IrTi3Sc2 [R-3m, #166] | LDA | net moment: 0.2 μB per atom
NiPtF6 [R-3] | AM05 | net moment: 0.2 μB per atom [experimental value: saturation moment per atom = 0.136 μB (LiSbF6 type, 4.2 K, magnetization vs 1/H)]
CrN [P-62m, #189] | r²SCAN-L | net moment: 0.6 μB per atom
CuMoFr2I6 [Fm-3m, #225], at 1 GPa | PBEsol+SOC (remark: not the ground state) | net moment: 0.3 μB per atom